compound, system, method, remark, "reaction energy for filling the oxygen vacancy with ½N2 (charge state 0 → -1, Fermi level at the CBM, negative if favorable) [eV]"
"nitrogen-on-oxygen substitutional defect in InGaZnO4 (amorphous, low density, 4.75 g/cm³)", "O site originally coordinated by two Ga (1.84, 2.02 Å), one In (2.25 Å) and one Zn (2.35 Å)", HISS, "a learned potential made the glass; not checked against measurements, and a related check on crystals missed; one site in one model", -0.89